formula	symmetry	system	theory	remark	result
cubic YB₁₂	Fm3̄m	-	DFT-r2SCAN	doubtful	DOS near EF (about ±0.4 eV) 0.073 states/eV per atom
rhombohedral PbSnSe₂Te	R3m	I replacing Te, sublattice concentration 1/7	optB88-vdW	-	DOS near EF (about ±0.4 eV) 0.492 states/eV per atom
monoclinic La₂In₉Ga₃	Cm	-	DFT-PBEsol	doubtful	DOS near EF (about ±0.4 eV) 0.240 states/eV per atom
hexagonal MgGa₃	P6₃/mmc	-	DFT-PBEsol	doubtful	DOS near EF (about ±0.4 eV) 0.402 states/eV per atom
Zr2S3Te	P3m1	neutral S vacancy (site 1 of 3), 24-atom cell	r2SCAN+D3(BJ)-ATM+SOC	-	DOS near EF (about ±0.4 eV) 0.355 states/eV per atom
PtSn4	C2/c	neutral Sn vacancy, 30-atom cell	DFT-PBE	-	DOS near EF (about ±0.4 eV) 0.388 states/eV per atom
monoclinic TaMo₃N₄	C2/m	W replacing Mo (site 1 of 2), W doping level: 16.7%	DFT-r2SCAN	-	DOS near EF (about ±0.4 eV) 0.397 states/eV per atom
orthorhombic Ag₅AuIn₂	C222	-	DFT-PBEsol	-	DOS near EF (about ±0.4 eV) 0.285 states/eV per atom; E_mix (ref. Au₃In and Ag₃In, both I4/mmm) -14.57 meV per atom